First-principles data

formula  system  method  remark  adsorption energy before reaction (negative if bound) [eV]  reaction energy (from the separated reactants to the separated products) [eV]  reaction energy (from the separated reactants to the adsorbed products, before desorption) [eV]  desorption energy of the gaseous product [eV]
dimerized Si(100)-(2×1), θ(H) = 1 ML, one H on every dimer atom  reaction Si-H* + AlCl3 → Si-AlCl2* + HCl (ligand exchange on a hydrogen-ended surface), 1.18 nm² supercell  r2SCAN+rVV10  not checked against measurements  -0.72  0.99  0.41  0.58